Task: estimate the r2SCAN+rVV10 result for MoCl5 on clean monoclinic HfO2(-111) (coverage 0.76 per nm², intact) (remark: at best metastable, as a reacted form is lower in r2SCAN+rVV10).
Answer: substrate deformation energy E_def,sub 2.14 eV, deformation energy of the adsorbate 1.76 eV, interaction energy (E_int) of the distorted fragments, adsorbate and surface -7.49 eV, nonlocal dispersion component of E_ads -0.69 eV, zero-point energy change upon adsorption (ΔZPE) 0.03 eV and highest harmonic vibrational frequency of the adsorbate 429 cm^-1

Task: estimate the CCSD(T) with measured sublimation enthalpies and rev-vdW-DF2's formation energy of the solid result for the net ALD reaction MoCl5(g) + 13/2 SiHCl3(g) → MoSi2(s) + 13/2 HCl(g) + 9/2 SiCl4(g).
Answer: heat of reaction at 298 K (ΔH) -1.56 eV

Task: estimate the transition-state theory on rev-vdW-DF2//r2SCAN+rVV10 result for the etch step (*O)3Si(CH3) + HF(g) → (*O)3SiF + CH4(g) (HF replacing CH3) on amorphous SiO2 with 4.1 Si-CH3 per nm² (at a site where one Si atom starts bonded to O at 1.62, O at 1.64, O at 1.67, C at 1.85 Å, 1.45 nm² cell) (remark: r2SCAN+rVV10 missed its lab check on barriers; may include the release of crowding strain; one patch of a glass that a learned potential made; one site of one small amorphous model).
Answer: log10 of the rate per empty site in s⁻¹ for gas-phase reactant at 1 Torr crossing the barrier at 25 °C -20.2, log10 of the rate per empty site in s⁻¹ for gas-phase reactant at 1 Torr crossing the barrier at 250 °C -10.6, log10 of the rate per empty site in s⁻¹ for gas-phase reactant at 1 Torr crossing the barrier at 600 °C -5.4, log10(k/s⁻¹) from the adsorbed state at 25 °C -16.9, log10(k/s⁻¹) from the adsorbed state at 250 °C -4.7 and log10(k/s⁻¹) from the adsorbed state at 600 °C 1.8

Q: What does B2GP-PLYP-D3(BJ)//ωB97X-D3(BJ) give for the gas-phase dissociative ionization e⁻ + Si(nBu)Cl2 → SiCl2⁺ + nBu + 2 e⁻ (remark: not checked against measurements)?
A: The thermochemical threshold at 0 K is 11.45 eV.

Task: estimate the PBE0-D3(BJ) result for the gas-phase reaction Fe(iPr-fmd)2 → Fe(iPr-fmd) + iPr-fmd (iPr-fmd: N,N'-diisopropylformamidinato) (remark: not checked against measurements; a ground state's spin is unsure).
Answer: BDE_298 429.0 kJ mol⁻¹ and entropy change of the reaction at 298 K and 1 bar 202 J/(mol K)

Task: estimate the PBEsol result for GaN in the flat-layer P6_3/mmc-type hexagonal structure (planarity imposed), 16.7% of cation sites occupied by La (clamped to the wurtzite phase's (0001) plane at -1% biaxial strain, one quasi-random Ga40La8N48 cell) (remark: not checked against measurements).
Answer: lattice parameter a 3.283 angstrom and lattice parameter c 5.679 angstrom

Q: What does ωB97X-D3(BJ) give for gaseous Zn(NCO)2⁺ (doublet, cation of: bis(isocyanato)zinc)?
A: The length of the shortest bond between central Zn and ligand N is 1.751 angstrom, the maximum centre-to-ligand Zn–N distance is 1.871 angstrom and the ∠N–Zn–N is 176 degrees.

Q: What does r²SCAN give for an O atom (bonded to 2 In and 2 Zn; 3.63 Å from the defect) at interstitial H (charge -1; as a hydroxyl; nearest metals Zn at 2.4 Å, In at 2.6 Å, In at 2.6 Å, In at 3.0 Å and In at 3.0 Å) in amorphous indium gallium zinc oxide with an atomic ratio of In:Ga:Zn = 4:2:3 (remark: such values missed their lab check; a learned potential made the glass; it may ionize in a larger cell; metals trap two of the electrons, and in HSE06 such forms are almost never as stable as charge +1; includes a lasting rearrangement of the glass; the sign means little, as η is near 1)?
A: The ¹⁷O NMR quadrupolar coupling parameter C_Q is 1.70 MHz and the asymmetry ηQ of the quadrupole coupling tensor is 0.92.

Task: estimate the ωB97M-V//ωB97X-D3(BJ) result for gaseous Ru(O)H2⁻ (doublet, anion of: dihydridooxoruthenium).
Answer: ΔE_elec (quartet − doublet) 0.42 eV

Q: What does PBEsol give for an anatase TiO2 supercell of 16 formula units with 1 Ti replaced by Ca and 2 H added interstitially (lowest arrangement found, stress-free, space group C2, the ideal anatase cell's axes a ≤ b) (remark: the same calculation in r2SCAN+rVV10 missed its lab check)?
A: The soft phonon frequency for polarization along a is 251 cm^-1, the soft phonon frequency for polarization along b is 251 cm^-1, the soft-mode frequency along the c axis is 300 cm^-1, the ratio of the soft-mode dielectric strength to the ionic permittivity along a is 0.14, the relative weight of the soft mode in the phonon part of the permittivity (E ∥ b) is 0.14 and the fraction of the c-axis ionic permittivity due to the soft mode is 0.20.

Q: What does harmonic transition-state theory on rev-vdW-DF2 give for the reaction Ti(N(CH3)2)2Cl* → Ti(N(CH3)2)Cl* + N(CH3)2* on Al-terminated Al3Ti(110) (remark: this method missed its lab check on barriers; the program warned about an electronic state)?
A: The log₁₀(k_−1/s⁻¹), reverse step, per site with θ = 1 for each reacting adsorbate, T = 300 °C is 5.7.

Task: estimate the r2SCAN on r2SCAN+rVV10 geometries result for a surface Si atom (bonded to F and 2 Si, and to C of the adsorbate; 1.4 Å below the adsorbate-free surface's top heavy atom; one of 2 alike) beside reacted CO (inserted into a surface Si-Si bond) on dimerized Si(100) (2×1) with a monolayer of F, one on each dimer atom (coverage 0.85 per nm²) (remark: other products may be lower).
Answer: ground-state Bader charge of Si 1.35 e and atoms-in-molecules (AIM) charge on Si with the core vacancy present and its charge counted 0.35 e

Q: What does B3LYP-D4/C-PCM give for the first transition state in the aqueous cleavage of the Si-O bond of SiH2(SiH3)-OH (a cluster model of silicon) by H3PO4 (3 further explicit waters, etchant at 1 mol/L, associative path; at this point: Si-O forms and H transfer)?
A: The Si–O distance to the leaving group is 1.850 angstrom, the imag. freq. (abs. value) is 510 cm^-1, the internuclear distance of the nascent Si–O bond is 2.003 angstrom and the entering group–reaction centre–leaving group angle is 175 degrees.

Q: What does r2SCAN+rVV10//rev-vdW-DF2 give for the reaction CHCHCCH* → C2H2* + CHC* on Si-terminated IrSi(011) (axes b < a < c) (remark: not checked against measurements)?
A: The ΔE_rxn (species adsorbed separately) is 0.67 eV.

Task: estimate the transition-state theory on rev-vdW-DF2//r2SCAN+rVV10 result for the reaction MoCl5 → MoCl4* + Cl* at a full inhibitor layer of tris(dimethylamino)(methyl)silane (bound by SiMe(NMe2)3 → SiC5H15N2* + C2H6N*; 1.3 per nm²) on bare W(110) surface (1.48 nm² cell, gas at 10 Pa) (remark: not checked against measurements; the inhibitors move aside, over an unknown barrier; with estimated vibrations).
Answer: Arrhenius activation energy of the surface reaction starting from the adsorbed state at 400 °C 0.28 eV, log10 of the rate constant from the adsorbed state in s⁻¹ at 400 °C 11.1, log kb (base 10, backward reaction, s⁻¹) at 400 °C 11.8 and log₁₀ of the forward reaction rate per surface site (s⁻¹) at 400 °C, back reaction ignored 4.1

Task: estimate the r²SCAN result for bcc-Mo(100) + 1 S adatom/cell (159 Å² surface cell) (remark: the bare face reconstructs in this cell).
Answer: mean Mo-S bond length between added atoms and substrate 2.55 angstrom